r2SCAN gives K2GeBr6 in P21/c an energy relative to the P4/mnc structure of -1.62 meV/atom.